hybrid DFT (HSE06) run on Si vacancy with added 2 H near the interface of pseudomorphic Si0.75Ge0.25 on Si(001), at a depth of 3.4 Å in the Si from interface 1 (remark: one site in one model; a nearby site is lower; a lower state of another sort isn't counted; not checked against measurements) finished: binding energy (positive if bound) relative to 2 separate atoms of interstitial H 6.8 Å into the Si (Fermi level at the VBM of Si0.75Ge0.25) = 3.88 eV, binding energy (positive if bound) relative to 2 separate atoms of interstitial H 6.8 Å into the Si (Fermi level at mid-gap of Si0.75Ge0.25) = 4.79 eV